{"compound": "InGa2Al2N5", "space_group": "Imm2", "method": "DFT-PBEsol", "formation energy [eV per atom]": -0.78}
{"compound": "GeSi3", "space_group": "P-4m2, tetragonal", "system": "(001)-plane biaxial strain: +1.5%", "method": "DFT (r2SCAN)", "computed smallest direct gap [eV]": 0.665}
{"compound": "Ga2Al3P2Sb3", "space_group": "R3m, rhombohedral", "method": "SOGGA", "formation energy [eV per atom]": -0.14}
{"compound": "RhCu", "space_group": "Amm2, orthorhombic", "method": "hybrid DFT (HSE06)", "density of states within about 0.2 eV of the Fermi level [states/eV per atom]": 0.734}